DFT results

an unsupported 6-cation-layer slab model of the rutile (P42/mnm) TiO2 (100) surface (2×2 cell with per-face substitution 1 × (3 O ⟶ 2 N), 54 Å² cell area) was studied in r²SCAN+rVV10 (remark: not checked against measurements), where its mean d(M–N_3c) on the higher-E_vac face equals 1.89 Å, its mean net atomic charge from Bader analysis for nitrogen bonded to 3 cations at the surface with the higher vacuum energy level equals -1.37 e, its mean d(M–O_2c) on the higher-E_vac face equals 1.83 Å, its mean net atomic charge from Bader analysis for oxygen bonded to 2 cations at the surface with the higher vacuum energy level equals -1.10 e, its mean d(M–O_3c) on the higher-E_vac face equals 2.00 Å and its mean net atomic charge from Bader analysis for oxygen bonded to 3 cations at the surface with the higher vacuum energy level equals -1.21 e.